Compound; Theory; Remark; Harmonic ΔG_ads at 200 °C, 10 Pa [eV]; Harmonic ΔG_ads at 300 °C, 10 Pa [eV]; Harmonic ΔG_ads at 400 °C, 10 Pa [eV]
Al(CH₃)₂Cl/Mo(110); rev-vdW-DF2; "this method missed its lab check on binding energies; some starts fell apart, so it may be short-lived"; -0.63; -0.34; -0.05